First-principles data

## amorphous SiO2 with 4.1 OH per nm², etch step (*O)SiF3 + HF(g) + NH3(g) → *OH + NH3(g) + SiF4(g) (HF breaking the last Si-O back bond, with NH3 as the proton's relay; once the site has reacted with 2 HF), at a site where one Si atom starts bonded to F at 1.57, F at 1.57, F at 1.57, O at 1.59 Å, 1.45 nm² cell
HSE06-D3(BJ)//r2SCAN+rVV10 results
remark: not checked against measurements; a proton is already shared or passed in the adsorbed state; a structure isn't fully relaxed; one patch of a glass that a learned potential made; one site of one small amorphous model; the surface is metastable, as it has a lower form
combined adsorption energy of the two reactant molecules before reaction (negative = exothermic): -1.72 eV

## β-Si3N4(0001) with 6.0 OH and 6.0 NH per nm², etch step (*N)2(*NH)Si(OH) + H2O(g) + H2O(g) → (*N)2Si(OH)2···*NH2 + H2O(g) (H2O adding across the Si-N back bond (to *NH), with a second H2O as the proton's relay), 1.50 nm² cell
HSE06-D3(BJ)//r2SCAN+rVV10 with a CCSD(T) cluster correction results
remark: not checked against measurements; the surface is metastable, as it has a lower form
combined adsorption energy E<sub>ads</sub> of both molecules in the pre-reaction complex (negative if favourable): -1.12 eV
ΔE (separated reactants → separated products): 1.12 eV
reaction energy from separated reactants to adsorbed products: 0.61 eV
desorption energy E<sub>des</sub> of the volatile product: 0.51 eV